DFT results

RPBE on r²SCAN geometries run on Mo2C (space group Pbcn), Mg migration by the vacancy mechanism, on Mo's site, paired with a vacancy of Mo, axes a < c < b (remark: the same calculation in r2SCAN missed its lab check) finished: activation energy of diffusion at a fixed vacancy concentration = 2.57 eV